Simulation summary

[GGA-PBEsol] Ta3AlC2 MAX phase, biaxially strained by +3.6% in the (0001) plane, cell otherwise fixed: density of states within about 0.4 eV of the Fermi level = 0.310 states/eV per atom, energy relative to the unstrained cell = 55.59 meV/atom, mean in-plane stress, positive in tension = 17.07 GPa
[revPBE] CrN (space group I4/mmm), +2% uniaxial strain along [001] (remark: doubtful): density of states within about 0.4 eV of the Fermi level = 0.526 states/eV per atom
[SCAN] Co4GeSi3 (space group P2_1), fixed Pt4GeSi3 cell: density of states within about 0.4 eV of the Fermi level = 0.850 states/eV per atom
[GGA-PBE] IrNi5Cu2Al8 (space group Cmmm): density of states within about 0.4 eV of the Fermi level = 0.361 states/eV per atom
[GFN1-xTB (tight binding)] Mo6SbS8 (space group R-3), +1.5% biaxial strain in the (0001) plane: density of states within about 0.4 eV of the Fermi level = 0.563 states/eV per atom, energy relative to the unstrained cell = 4.468 meV/atom, mean in-plane stress, positive in tension = 2.213 GPa
[PBE+D3(BJ)] TaPtSe4 (space group C2/c), uniaxially strained by +1.5% along [010]: density of states within about 0.4 eV of the Fermi level = 0.501 states/eV per atom, energy relative to the unstrained cell = 1.456 meV/atom, uniaxial stress, positive in tension = 1.579 GPa
[PW91] W2V2S5Se3 (space group P3m1): density of states within about 0.4 eV of the Fermi level = 0.277 states/eV per atom, spin polarisation near the Fermi level = -12.41 %, largest spin moment on one atom = 0.715 μB
[SCAN] Zr4Cr2C3N3 (space group P4mm), spins ferromagnetic (remark: doubtful: the cell isn't fully relaxed): density of states within about 0.4 eV of the Fermi level = 0.518 states/eV per atom, spin polarisation near the Fermi level = 4.47 %, largest spin moment on one atom = 2.675 μB
[GGA-PBE] Ba2Mn2As2O (space group P6_3/mmc) (remark: not the ground state): density of states within about 0.4 eV of the Fermi level = 0.374 states/eV per atom, spin polarisation near the Fermi level = -19.84 %, largest spin moment on one atom = 4.086 μB
[DFT-LDA] Cu4Ga4S3Se5 (space group P3m1): density of states within about 0.4 eV of the Fermi level = 0.408 states/eV per atom
[revTPSS] VO2 (space group Fd-3m): density of states within about 0.4 eV of the Fermi level = 0.661 states/eV per atom, spin polarisation near the Fermi level = 65.56 %, largest spin moment on one atom = 0.848 μB
[GGA-PBE] LaYCo4Au4As4 (space group Pm): density of states within about 0.4 eV of the Fermi level = 0.753 states/eV per atom, spin polarisation near the Fermi level = -18.04 %, largest spin moment on one atom = 0.550 μB
[r²SCAN] AgCuAu2Sn2 (space group Cmcm): density of states within about 0.4 eV of the Fermi level = 0.302 states/eV per atom
[PW91] Ru7Si4 (space group P-6m2): density of states within about 0.4 eV of the Fermi level = 0.999 states/eV per atom
[r²SCAN] tetragonal Mn2Sb (space group P4/nmm), +3% uniaxial strain along [001]: density of states within about 0.4 eV of the Fermi level = 0.603 states/eV per atom, largest spin moment on one atom = 3.828 μB; vs experiment: unstrained Mn2Sb (Cu2Sb type, P4/nmm): ordered moment = 2.13 μB (for Mn, site M(I))
[r²SCAN] WMoGe2Si2 (space group Amm2): density of states within about 0.4 eV of the Fermi level = 0.137 states/eV per atom